First-principles data

Within DFT (r2SCAN), a neutral Se vacancy in CuMg2AlSe4 (I-4) is found to have a net moment change per monovacancy (ΔM_vac) of 0.00 μB.
A neutral Zn monovacancy (V_Zn) in Mo3Zn2Ag2O12 (P1, no. 1) was studied in r2SCAN+U (remark: unsure), where its net moment change per monovacancy (ΔM_vac) equals 0.00 μB.
A neutral O monovacancy (V_O) in RuRb2O4 (Pnma, no. 62) was studied in DFT (r2SCAN), where its net moment change per monovacancy (ΔM_vac) equals 0.00 μB.
Within DFT (r2SCAN), a neutral Hf monovacancy (V_Hf) in PtHfCa (P4/nmm, no. 129) is found to have a net moment change per monovacancy (ΔM_vac) of 0.00 μB.